Computed values

We ran r2SCAN+U+rVV10 on Co2TiO6Te [P-3] and found that its density is 5.19 g/cm³ and its energy above the convex hull of competing phases is 35 meV per atom.
We ran r2SCAN on Pd3Cs2Te4 [Fmmm] and found that its ion-clamped dielectric constant (r²SCAN) is 8.41.
When HfScNaSe4 [P21/m] is calculated with r2SCAN, the magnetic moment is 0.00 μB per atom.
When VTaO5 [P21/c] is calculated with r2SCANh, the calculated minimum direct band gap is 2.95 eV, the density is 6.68 g/cm³ and the energy above the convex hull of competing phases is 91 meV per atom.
When Ni3Sr4O10 [Pbca] is calculated with HSE06, the calculated energy band gap is 2.22 eV.
When the (10-17) surface of MoBO3 [R-3c] is calculated with r2SCAN+U, the surface energy per unit area is 1.47 J/m2.
We ran r2SCAN on Fe4KB4 [P42/n] and found that its K0 is 140 GPa.
When RhSm2Si [Amm2] is calculated with r2SCAN, the heat of formation is -0.84 eV/atom.
When In2CdGeP4 [I-42m] is calculated with r2SCAN+rVV10, the magnetic moment is 0.00 μB per atom.
We ran r2SCAN+rVV10 on Rh2SnSb2 [P63/mmc] and found that its modulus of rigidity is 38 GPa and its modulus of elasticity in tension is 103 GPa.
We ran r2SCAN+rVV10 on V5Al7LiS16 [P1] and found that its K0 is 80 GPa.
When the (112) In6Zn3P8 surface [I-4m2] is calculated with r2SCAN+rVV10, the surface energy per unit area is 0.84 J/m2.
We ran r2SCAN+U on Y6V5SiO24 [I-4m2] and found that its average volume per atom is 13.2 Å³/atom.
We ran r2SCAN on the (302) Ni2AcAs2 surface [Pnma] (treated as non-magnetic) and found that its surface energy per unit area is 1.07 J/m2.
When Tc2TiSi [Fm-3m] is calculated with r2SCAN, the average volume per atom is 13.7 Å³/atom.
We ran HSE06 on AlFeMnW [F-43m] and found that its calculated energy band gap is 0.27 eV.
We ran band alignment in G0W0 (on r2SCAN's bands) on the (010) AlLiSi2N4 surface [Pc] and found that its G₀W₀ ionization energy (IE) of the lowest-energy facet is 7.45 eV and its one-shot GW electron affinity at the most stable facet is 0.62 eV.
When the Ag interstitial (Ag_{i}) in Sn3Mg8Se14 [P2/c] is calculated with r2SCAN+rVV10 (remark: in a cell of 50 atoms), the volume change on inserting one Ag atom is 8.5 Å³.
We ran r2SCAN on Ga2Co21B6 [Fm-3m] and found that its calculated energy band gap is 0.00 eV.
We ran r2SCAN+U on Mg4CuO5 [I4/m] and found that its max. atomic moment is 0.70 μB, its magnetic polarization J is 0.00 T and its min(E_non-FM) − EFM is -24 meV per magnetic atom.
In experiments on RbClO4 (Pnma), the formation enthalpy is -437.19 kJ/mol (298 K). When RbClO4 [P6222] is calculated with r2SCAN+rVV10, the heat of formation is -0.73 eV/atom.
We ran the study of a defect (r2SCAN, against HSE06's band edges) on the H interstitial (H_{i}) in Be2Mg2As2Te [R-3m] and found that its defect formation energy E_f (EF at midgap, most favorable chemical potentials) is 1.54 eV.
We ran HSE06 on Y7Cu16ZnO32 [P1] and found that its average volume per atom is 10.7 Å³/atom.
When the (110) Zn2CuNi surface [Fm-3m] (slab: large) is calculated with RPBE (remark: relaxed again to a volume 8% larger than its try's), the E_ads(H) from RPBE is -0.14 eV, the adsorption energy of CH3 calculated with the RPBE functional is 1.12 eV and the ΔE_H* − ΔE_CH3* from RPBE is -1.26 eV.
When YLa3Se6 [R-3] is calculated with r2SCAN, the density is 4.96 g/cm³, the energy above the convex hull of competing phases is 46 meV per atom and the cohesive energy is 5.38 eV/atom.
When SnGe20Si11 [I-42m] is calculated with r2SCAN, the modulus of rigidity is 59 GPa and the modulus of elasticity in tension is 142 GPa.
We ran r2SCAN on NiCoSc [Imma] and found that its magnetic moment is 0.36 μB per atom.
We ran r2SCAN+rVV10 on KCa2Y2Mg2Co6Si6 [I4/mmm] and found that its weighted surface energy of the Wulff shape is 0.74 J/m2, its relative area of the most exposed facet family in the Wulff construction is 68 %, its flatness of the equilibrium crystal habit is 4.18, its Wulff shape elongation is 1, its Wulff shape sphericity Ψ is 0.66 and its E_f of a 5 nm nanoparticle is -0.371 eV/atom.
When Zn41Hf4Sc18 [P3] is calculated with r2SCAN, the energy above the convex hull of competing phases is 23 meV per atom and the D(EF) is 0.54 per eV per atom.
When Al17Zn6AgO32 [P-4m2] is calculated with r2SCAN, the average volume per atom is 9.5 Å³/atom.
We ran HSE06 on GaB4As5 [I-4m2] and found that its calculated minimum direct band gap is 1.08 eV.
When NbRbO3 [P-1] is calculated with r2SCAN, the calculated energy band gap is 3.91 eV.